DFT results

At the rev-vdW-DF2 level, the reaction SiH3SiH2* → SiH3* + SiH2* on Ru(0001) (remark: not checked against measurements; an adsorbate has partly split) shows a reaction energy relative to isolated adsorbed species, without coadsorbate interactions of -0.15 eV.
According to rev-vdW-DF2, the reaction CH3CH2OH* → CH3CHOH* + H* on Mo(110) precovered with 5.3 Br per nm² (1.12 nm² cell) (remark: not checked against measurements; the layer rearranges into a higher form than its reference, and a lower one may exist) has a reaction energy relative to isolated adsorbed species, without coadsorbate interactions of 0.08 eV.
According to HSE06-D3(BJ)//r²SCAN+rVV10, the reaction O-H* + SiH3(NiPr2) → O-SiH2(NiPr2)* + H2 (SiH3(NiPr2) = (diisopropylamino)silane) on methylated amorphous SiO2 (a model of SiOCH), with 2.8 Si-CH3 and 1.4 OH per nm² (1.45 nm² cell) (remark: not checked against measurements; one patch of a glass that a learned potential made; the slab may have a lower form) has a final-state energy with products adsorbed, relative to reactants at infinite separation of -1.69 eV, a reaction energy from the separated reactants to the separated products of -1.62 eV and an energy required to desorb the gaseous product of 0.07 eV.